| formula | symmetry | system | theory | result | measured |
|---|---|---|---|---|---|
| InAl$_2$GaAs$_2$Bi$_2$ | Cm, monoclinic | with the lattice vectors of InAl$_2$GaAs$_2$Sb$_2$ | B3LYP | onset of strong absorption (10 per μm) 2.242 eV; reflectance at 589 nm 35.22 %; refractive index at 589 nm 3.881; extinction coefficient at 589 nm 0.375; refractive index at 193 nm 1.328; extinction coefficient at 193 nm 2.729 | - |
| cubic antiperovskite Ca$_3$GeO | Pm$\bar{3}$m, cubic | +2% equibiaxial strain in (001) | r2SCAN | onset of strong absorption (10 per μm) 1.093 eV; reflectance at 589 nm 35.53 %; refractive index at 589 nm 3.339; extinction coefficient at 589 nm 1.374; refractive index at 193 nm 1.191; extinction coefficient at 193 nm 1.491 | - |
| CaTiBr$_6$ | R$\bar{3}$, rhombohedral | - | LC-ωPBE | onset of strong absorption (10 per μm) 7.389 eV; reflectance at 589 nm 8.941 %; refractive index at 589 nm 1.853; extinction coefficient at 589 nm 0.000; refractive index at 193 nm 2.226; extinction coefficient at 193 nm 0.000 | - |
| Pb3CdSe4 | Amm2 | at 4 GPa | M08-SO | onset of strong absorption (10 per μm) 3.523 eV; reflectance at 589 nm 30.82 %; refractive index at 193 nm 1.929; extinction coefficient at 193 nm 3.163 | - |
| Na$_2$LiPSe$_4$ | I$\bar{4}$, tetragonal | - | DD-r²SCANH | onset of strong absorption (10 per μm) 4.677 eV; reflectance at 589 nm 13.84 %; refractive index at 589 nm 2.185; extinction coefficient at 589 nm 0.000; refractive index at 193 nm 2.427; extinction coefficient at 193 nm 1.358 | - |
| In$_4$AlP$_4$Sb | Imm2, orthorhombic | - | MS0 | onset of strong absorption (10 per μm) 2.309 eV; reflectance at 589 nm 31.99 %; refractive index at 589 nm 3.567; extinction coefficient at 589 nm 0.348; refractive index at 193 nm 1.318; extinction coefficient at 193 nm 2.447 | - |
| Sr$_2$Bi$_2$O$_7$ | C2/m, monoclinic | - | PBEsol | onset of strong absorption (10 per μm) 1.744 eV; reflectance at 589 nm 19.86 %; refractive index at 589 nm 2.195; extinction coefficient at 589 nm 0.865; refractive index at 193 nm 2.026; extinction coefficient at 193 nm 0.501 | - |
| wurtzite-stannite CZTS | - | at 12 GPa | HSE06 | onset of strong absorption (10 per μm) 3.444 eV; reflectance at 589 nm 21.60 %; refractive index at 589 nm 2.730; extinction coefficient at 589 nm 0.131; refractive index at 193 nm 2.662; extinction coefficient at 193 nm 1.382 | Cu2ZnSnS4 (I-4) at ambient pressure: refractive index = 2.817 (at 590.4 nm, 300 K, spectroscopic ellipsometry) |
| Fr$_2$NaLiSe$_2$ | P$\bar{4}$m2, tetragonal | -3% [100] uniaxial strain | r2SCAN | onset of strong absorption (10 per μm) 3.589 eV; reflectance at 589 nm 14.70 %; refractive index at 589 nm 2.244; extinction coefficient at 589 nm 0.000; refractive index at 193 nm 1.567; extinction coefficient at 193 nm 1.276 | - |
| Mg$_2$Ge$_5$ZnO$_8$ | P4mm, tetragonal | - | B3LYP | onset of strong absorption (10 per μm) 4.311 eV; reflectance at 589 nm 14.88 %; refractive index at 589 nm 2.256; extinction coefficient at 589 nm 0.000; refractive index at 193 nm 2.547; extinction coefficient at 193 nm 1.328 | - |
| Mg$_2$CdO$_3$ | P2/m, monoclinic | - | PBEsol | onset of strong absorption (10 per μm) 3.304 eV; reflectance at 589 nm 13.85 %; refractive index at 589 nm 2.186; extinction coefficient at 589 nm 0.008; refractive index at 193 nm 1.901; extinction coefficient at 193 nm 0.721 | - |
| HfZrSnS$_3$Se$_3$ | Cm, monoclinic | - | HSE06+D3(BJ) | onset of strong absorption (10 per μm) 2.112 eV; reflectance at 589 nm 34.18 %; refractive index at 589 nm 3.757; refractive index at 193 nm 2.613; extinction coefficient at 193 nm 2.090 | - |